We ran DFT-LDA on Br₃Cs₂F₃Ga₂ [R3m] (remark: doubtful) and found that its electron effective mass is 0.59 m_e. We ran GLLB-SC on H₂O₃Se [P1] (at 2 gigapascals) and found that its electron effective mass is 1.18 m_e. When O₆Pb₂SnZr [Amm2] ((001) biaxial strain, ε = -1%) is calculated with GGA-PBEsol, the electron effective mass is 0.33 m_e. When AlGa₂N₄Sc [P3m1] is calculated with GGA-PBEsol, the electron effective mass is 0.25 m_e. When SiGe [P21/m] (+2% biaxial strain in the (001) plane, other dimensions held) is calculated with GFN1-xTB (tight binding) (remark: doubtful: the gap is so narrow that the bands may be inverted), the electron effective mass is 0.20 m_e. Measurements on unstrained CSi (6H, P63mc) find an electron mass of 0.61 m_e. When moissanite-6H (CSi) (biaxially strained by +2.4% in the (11-20) plane, cell otherwise fixed) is calculated with GFN1-xTB (tight binding), the electron effective mass is 0.60 m_e. When Ga₃InSSe₃ [P3m1] ((0001) biaxial strain, ε = +1%) is calculated with GGA-PBEsol, the electron effective mass is 0.10 m_e. When N4Si3 (amorphous) is measured, the electron mass is 0.5 m_e (film, approximate value). When beta-N₄Si₃ ((10-10) biaxial strain, ε = -2%) is calculated with GGA-PBE, the electron effective mass is 0.69 m_e. We ran optB86b-vdW on HfSSe [C2/m] (shear strain of +2.4% between the [010] and [100] directions) and found that its electron effective mass is 0.41 m_e. We ran GGA-PBEsol on AlGa₂InS₆ [R3] (biaxially strained by +2.4% in the (0001) plane, cell otherwise fixed) and found that its electron effective mass is 0.08 m_e. When CdPTe3 [C2/m] (+1.2% biaxial strain in the (001) plane) is calculated with PBEsol+D3(BJ) (remark: doubtful: the gap is so narrow that the bands may be inverted), the electron effective mass is 0.32 m_e. We ran GGA-PBEsol on GeS₄Si [I-4] and found that its electron effective mass is 0.79 m_e. We ran r²SCAN on GaAlPSb [P3m1] and found that its electron effective mass is 0.21 m_e. We ran GGA-PBEsol on In₃O₆Sc [R3] and found that its electron effective mass is 0.26 m_e. As measured, BaO3Ti (P4mm) has an electron mass of 6.5 m_e (n-type). We ran GGA-PBE on BaO₃Ti [Amm2] (uniaxial strain ∥ [100]: +1.5%) and found that its electron effective mass is 0.84 m_e. When BrCuLuN [P3m1] is calculated with GGA-PBE, the electron effective mass is 0.35 m_e. We ran DFT-LDA on SSeZn₂ [P3m1] ((0001) biaxial strain, ε = +2.25%) and found that its electron effective mass is 0.14 m_e. When Al₄SSe₂Te [P3m1] is calculated with PBE+D3(BJ), the electron effective mass is 0.47 m_e. When GaIn₃O₆ [R3] is calculated with DFT-LDA, the electron effective mass is 0.16 m_e. When Ge₂Hg₃MgSe₈ [C2] ((001) biaxial strain, ε = -0.8%) is calculated with r²SCAN, the electron effective mass is 0.11 m_e. When AlB3N4 [Pmm2] (at 2 GPa) is calculated with DFT-LDA (remark: doubtful), the electron effective mass is 0.69 m_e. When AlGaIn₂O₆ [Cm] is calculated with GGA-PBEsol, the electron effective mass is 0.22 m_e. When Na2BiSbO4 [P1] is calculated with RPBE+D3, the electron effective mass is 0.47 m_e. When GeSe₄Sn₃ [Pm] is calculated with r2SCAN+rVV10, the electron effective mass is 0.28 m_e.